Calculated properties

## Ba6Sn2NF (space group Fm-3m)
r²SCAN+rVV10 results
average atomic basin volume of barium from Bader analysis: 29.8 Å^3
average atomic basin volume of tin from Bader analysis: 60.2 Å^3
average atomic basin volume of nitrogen from Bader analysis: 17.8 Å^3
average atomic basin volume of fluorine from Bader analysis: 14.7 Å^3

## monoclinic Ca3Dy2UN6 (space group C2/m)
r2SCAN meta-GGA results
average atomic basin volume of calcium from Bader analysis: 12.3 Å^3
average atomic basin volume of dysprosium from Bader analysis: 14.1 Å^3
average atomic basin volume of uranium from Bader analysis: 15.1 Å^3
average atomic basin volume of nitrogen from Bader analysis: 16.1 Å^3